Calculations on a cubic CaMg<sub>7</sub>O<sub>8</sub>(210) slab (space group Fm-3m) with r²SCAN yield a surface energy of 1.59 J/m².
With r²SCAN, we obtain for the (310) surface of W2FeB2 (space group Immm) a surface energy of 3.40 J/m².
With r²SCAN, we obtain for the (031) surface of BeGaSiN3 (space group C222) a surface energy of 2.38 J/m².
With r2SCAN+rVV10, we obtain for the (0001) surface of Ba2SbF (space group R-3m) (remark: perhaps lowered by a distortion) a surface energy of 0.28 J/m².
With r²SCAN, we obtain for a trigonal MgScTa<sub>2</sub>N<sub>4</sub>(10-10) slab (space group P-3m1) a surface energy of 2.06 J/m².
With r²SCAN, we obtain for a trigonal Ta<sub>9</sub>Nb<sub>7</sub>C<sub>12</sub>N<sub>6</sub>(2-1-13) slab (space group P-31m) a surface energy of 1.61 J/m².
With GGA-PBEsol, we obtain for a tetragonal LaCo<sub>2</sub>P<sub>4</sub>(100) slab (space group I4/mmm) (non-spin-polarized) a surface energy of 1.22 J/m².
Calculations on a cubic DyOF(211) slab (space group F-43m) with r²SCAN yield a surface energy of 1.29 J/m².